{"compound": "bixbyite In₂O₃", "space_group": "Ia3̄", "system": "Ir incorporated on the In sublattice, charge +2, spin 1, on the In site with 6 O at a mean 2.18 Å, about Ci symmetry, nucleus: O with 4 In at 2.10 to 2.28 Å, 4.01 Å from the atom with the most spin, mean of 2 alike", "method": "DFT-HSE06", "oxygen-17 hyperfine interaction tensor eigenvalue closest to zero [MHz]": -1.31, "¹⁷O principal hyperfine coupling constant (middle by magnitude) [MHz]": -3.43, "¹⁷O principal hyperfine coupling constant (largest in magnitude) [MHz]": -6.11, "core-polarization contribution to the ¹⁷O isotropic hyperfine coupling constant [MHz]": 1.91}
{"compound": "amorphous In-Ga mixed oxide with a molar In-to-Ga ratio of 1:5", "system": "O atom (bonded to 3 Ga; 3.68 Å from the defect) at an O vacancy with two H 4.2 and 7.2 Å away (charge +2; as one H on metal and a hydroxyl; the missing O was bonded to 3 Ga; the metals nearest to the vacant site are Ga at 1.9 Å, Ga at 2.2 Å, Ga at 2.3 Å, Ga at 3.0 Å and Ga at 3.0 Å)", "method": "DFT-r2SCAN", "remark": "not checked against measurements; a learned potential made the glass; without the cell's charged background, about 0.2 eV higher per unit of positive charge; with the core hole its sign may differ", "initial-state O 1s core-level shift (CLS) from the mean O binding energy in the defect-free film [eV]": 0.46, "ΔEB(O 1s, initial state) with respect to the same site in the defect-free cell [eV]": 0.36}